First-principles data

r2SCAN-D4/SMD//B3LYP-D4 with 12 explicit outer waters predicts that the aqueous equilibrium [Ru(H2O)6]³⁺ + CH4N2S ⇌ [Ru(CH4N2S)(H2O)5]³⁺ + H2O (ligand, in any protonation state: thiourea) (remark: the same calculation in ωB97M-V/SMD missed its lab check; the method's mean absolute error on like measurements is 1.9 log units; a structure keeps a stray imaginary mode) has a decadic logarithm of the complexation constant at 25 °C of 7.3. r2SCAN+rVV10 predicts that octafluorocyclobutane adsorbed on bare rutile TiO2(110) (molecularly adsorbed at 0.87 per nm²) has a shortest bond from adsorbate F to surface Ti of 2.50 Å and a largest change in C-F bond length on adsorption of 0.023 Å. r2SCAN+rVV10 gives the reaction HfCl4 → HfCl3* + Cl* at a full inhibitor layer of thiophene (bound by thiophene → C4H4S*; 2.5 per nm²) on clean Ru(0001) (cell footprint 1.57 nm²) (remark: an unconfirmed saddle) a transition-state Bader charge of the reacting Hf atom of 2.25 e and a transition-state Bader charge of the reacting Cl atom of -0.58 e. PBE0-D3(BJ)//ωB97X-D3(BJ) gives the gas-phase dissociation InMe3(thf) → InMe2(thf) + CH3 (thf: tetrahydrofuran) (remark: not checked against measurements) a dissociation energy at 0 K of 2.73 eV. RPA+rSE@PBEsol//r2SCAN+rVV10 predicts that EtSH adsorbed on α-cristobalite SiO2(101) with 2.4 OSiMe3 and 2.4 OH per nm² (coverage 0.61 per nm², intact) (remark: not checked against measurements; one of several forms of this termination) has a ΔE$_{ads}$ (negative means binding) of -0.50 eV. ωB97M-V//r2SCAN+rVV10 gives the ligand transfer Cl* + CH3COOH → CH3COO* + HCl, which hands CH3COO to a top Hf atom (originally bonded to 4 O and 3 Cl) on m-HfO$_2$($\bar{1}$11) chlorinated to 9.2 Cl per nm² (simulation cell with a 1.31 nm² cross-section parallel to the surface) (remark: r2SCAN+rVV10 missed its lab check on barriers; includes the strain of a crowded layer) an activation barrier relative to the adsorbed state of 1.51 eV, a TS energy relative to separated reactants of 0.84 eV and an overall activation energy with desorption included, taken as the largest climb from any state to a later one of 1.51 eV. r2SCAN molecular dynamics gives the O primary knock-on atom (PKA) in aluminum(III) oxide (corundum phase, 190 atoms, 0 K, one run, recoil atom 4-fold coordinated by Al, initial kinetic energy 22.6 eV, directed at ≈3° to [$\bar{1}$010] and 48° to the vector toward a coordinating atom, along a line passing 0.1 Å from the O atom 2.5 Å in front) an E$_{pot}$(t = 27.65 fs) − E$_{pot}$(perfect crystal) of 16.54 eV, an E$_{pot}$(t = 41.48 fs) − E$_{pot}$(perfect crystal) of 17.19 eV, an E$_{pot}$(t = 64.08 fs) − E$_{pot}$(perfect crystal) of 17.42 eV, an E$_{pot}$(t = 93.27 fs) − E$_{pot}$(perfect crystal) of 16.30 eV, an E$_{pot}$(t = 141.24 fs) − E$_{pot}$(perfect crystal) of 15.89 eV and an E$_{pot}$(t = 208.74 fs) − E$_{pot}$(perfect crystal) of 14.44 eV. rev-vdW-DF2 predicts that the reaction WHCl4* → WCl4* + H* on W(110) has a breaking W-H bond distance at the TS of 2.42 Å, a ν‡ (magnitude of the imaginary frequency, fixed slab) of 688 cm^-1, a net Bader charge of the adsorbate at the transition state of -1.47 e and a ZPE correction to the forward barrier of -0.08 eV. DFT-r2SCAN predicts that gadolinium and fluorine co-doped monoclinic ZrO$_2$ (P21/c) with cation-site and anion-site dopant fractions of 6.25% and 3.12% respectively (zero stress, one Zr$_{30}$Gd$_2$O$_{62}$F$_2$ special quasirandom structure (SQS)) (remark: not checked against measurements) has a pseudocubic lattice parameter, shortest axis of 5.185 Å, an intermediate pseudocubic lattice parameter of 5.237 Å and a largest pseudocubic lattice parameter of 5.362 Å. PBEsol on rescaled r2SCAN geometries gives a free-standing 1.18 nm thick (111) film of Al3Sc (space group Pm-3m) (5 atomic layers, with 3.5 H atoms/nm² adsorbed in an ordered layer on the top face, 300 K, current along [1-21]) (remark: not checked against measurements) a ballistic conductance per unit width G/W of 4.85 G₀/nm, a specific ballistic conductance G$_b$/A of 0.319 ×10¹⁵ S/m², a ratio of ballistic conductance per cross-sectional area to that of the bulk of 0.564, a conductivity relative to bulk at the same constant relaxation time of 0.292 and a G$_{bal}$/G$_{bal}$,clean along the same crystal direction of 0.915. CCSD(T)//ωB97X-D3(BJ) gives the gas-phase ion-pair formation e⁻ + AuI2 → AuI⁺ + I⁻ + e⁻ (remark: not checked against measurements) a minimum energy thermochemically required for the reaction at 0 K of 7.87 eV. ωB97M-V//ωB97X-D3(BJ) gives the gas-phase dissociative ionization e⁻ + AlMe2I → AlMe2 + I⁺ + 2 e⁻ (remark: not checked against measurements) a minimum energy thermochemically required for the reaction at 0 K of 14.10 eV. B2GP-PLYP-D3(BJ)//ωB97X-D3(BJ) predicts that the gas-phase dissociative ionization e⁻ + SnCl4(OMe2) → SnCl3(OMe2) + Cl⁺ + 2 e⁻ (remark: not checked against measurements) has a minimum energy thermochemically required for the reaction at 0 K of 16.29 eV. DFT-PBEsol predicts that tetragonal-phase ZrO$_2$ with space group P42/nmc (0% biaxial strain relative to the polar phase's (001) plane, lowest-energy orientation for this phase) (remark: not checked against measurements) has a tr(ε$_∞$)/3 of 5.55. DFT-r2SCAN predicts that a Zn atom (neighbours O at 1.90, 1.91 and 1.99 Å; H at 1.70 Å; nearest metal Zn at 2.78 Å; 1.7 Å from the defect) at an O vacancy holding two H (charge +1; as two H on metals; the missing O was bonded to 2 In and 2 Zn; nearest metals Zn at 1.8 Å, Zn at 2.4 Å, In at 2.5 Å, In at 2.6 Å and Zn at 2.7 Å) in amorphous ternary oxide containing indium and zinc in a mole ratio of 1 to 3 (remark: a learned potential made the glass; the structure isn't a minimum in HSE06; this form is never the stable one in HSE06) has a s-orbital spin population in the atom's PAW sphere of -0.012 electrons, a p-electron spin moment of the atom within its PAW sphere of 0.011 electrons and a net spin of d character in the atom's projector augmented-wave sphere of 0.077 electrons. ωB97M-V/SMD//B3LYP-D4 with 12 explicit outer waters gives the uncharged aqueous species [MoO(O$_2$)$_2$(H$_2$O)$_2$] (pentagonal bipyramidal, singlet, ligand bound by 4 O; ligand, in any protonation state: peroxide) a total IAO charge on the outer water molecules of 0.24 e.